Calculated properties

Compound, Symmetry, Case, Functional, Result, measured
thulium(III) sulfide, "P6₃22, hexagonal", -, DFT (r2SCAN), volumetric mass density 5.99 g cm⁻³, Tm2S3 (phase not stated): density = 6.27 g/cm³ (pycnometry)
Mg₂S₄Si, "R-3, rhombohedral", NSP calculation, r2SCANh, mean atomic volume 24.6 Å³/atom, -
Ca₄IrO₆, "R-3c, rhombohedral", -, DFT (r2SCAN), theoretical bandgap 0.00 eV, -
ThIrGe, Pnma, compare: mixture, RPBE, RPBE equilibrium volume 21.07 Å³/atom; E_form (GGA-RPBE) -0.890 eV/atom, -